Simulation summary

titanium selenide (Ti5Se) [C2/m, No. 12] by DFT (r2SCAN) → energy of formation -0.29 eV per atom